Calculated properties

| formula | space group | case | functional | result |
|---|---|---|---|---|
| RuCo4Cu9 | P-6m2 | Au substituting for Cu (site 3 of 5), 11.1% Au | optB86b-vdW | density of states within about 0.4 eV of the Fermi energy 0.881 states/eV per atom; DOS spin polarization near EF -46.73 %; total spin moment per cell 5.745 Bohr magnetons; largest local magnetic moment (spin contribution) 1.544 Bohr magnetons |
| PdTl2F6 | P-3m1 | (10-10) surface, 10.2 Å film | DFT (LDA) | calculated energy gap 1.33 eV |
| Rh₂Zr | - | (100) thin film, thickness t ≈ 11 Å | DFT-PBEsol | density of states within about 0.2 eV of the Fermi energy 0.846 states/eV per atom |
| TaMoSe4 | Pmma | sheet, 2 layers | HISS | density of states within about 0.2 eV of the Fermi energy 0.361 states/eV per atom |